First-principles data

GdHI (space group P-6m2, #187) was studied in DFT-r2SCAN, where its formation enthalpy equals -0.90 eV per atom.

H|Si3|Br at −2% strain with 5×10¹² electrons per cm² was studied in VASP (PBE, rigid bands), where its Stark shift of the band gap equals -57 meV.

ThAuAs (space group P4/nmm) was studied in r2SCAN+rVV10, where its formation enthalpy equals -1.03 eV per atom.

MgIBr (space group P-3m1) was studied in r2SCAN+rVV10, where its calculated difference between the minimum direct gap and the fundamental band gap of the freestanding monolayer equals 0.00 eV, its ionisation energy of a free-standing layer equals 6.49 eV, its vacuum level offset ΔE_vac between the two sides of an isolated layer equals 0.00 eV, its calculated bandgap difference ΔEg (isolated layer minus bulk crystal) equals 0.41 eV and its net sheet magnetisation of a free-standing layer equals 0 μB per nm².

a crystal of ZnSe grown at anion share 1 and a temperature of 1000 °C, with lithium doping of 10^18 per cm³ was studied in HSE (33% exact exchange) defect energies with mass action, where its log₁₀ of the hole density in cm⁻³ equals 17.72, its log10 of the solubility limit in cm⁻³ equals 20.42 and its supersaturation Δμ equals -0.624 eV.

ReAl2 (space group I4/mmm) was studied in DFT-r2SCAN, where its density equals 9.25 g/cm³, its crystal binding energy relative to isolated atoms equals 5.20 eV per atom and its DOS at the Fermi level equals 0.447 per eV per atom.

Within DD-r2SCANH with spin-orbit coupling, La3WO6Cl3 (space group P63/m, #176) is found to have a difference between the lowest direct and fundamental band gaps (E_dir − Eg) in DD-r2SCANH of 0.01 eV.

Within DFT-r2SCAN, B4 MgS is found to have a formation enthalpy of -1.65 eV per atom. As measured, MgS (Fm-3m) has a formation enthalpy of -347 kJ/mol (298 K).

ThCu2Sn(11-20) (space group P63/mmc, #194) was studied in PET-MAD, where its MLIP molecular adsorption energy of CH4 (MLIP-relaxed structures) equals -0.38 eV and its dissociative adsorption energy of CH4 with fragments on neighboring sites, relaxed and evaluated with a machine-learned potential equals -0.44 eV.

Within DFT-r2SCAN, AcInSi (space group Imma, #74) is found to have a calculated Eg of 0.00 eV.

Within DFT-r2SCAN, BiPO4 (space group I41/amd, #141) is found to have a formation enthalpy of -2.06 eV per atom. Measurements on BiPO4 (monoclinic, P21/c) find a formation enthalpy of -2.026 eV/atom.

Within DFT-r2SCAN, Rh2GaGe2 (space group P-3m1, #164) is found to have a density of 8.87 g/cm³, a decomposition energy (negative if stable) of 76 meV/atom, a crystal binding energy relative to isolated atoms of 4.72 eV per atom and a DOS at the Fermi level of 0.24 per eV per atom.